Calculated properties

gaseous CHFClBr, name: bromochlorofluoromethane
functional: ωB97M-V//ωB97X-D3(BJ)
Br 4p share of the extra electron's orbital in the fragmented anion: 90 %
C 2p share of the extra electron's orbital in the fragmented anion: 6 %
root-mean-square radius of the extra electron's orbital in the fragmented anion: 1.7 Å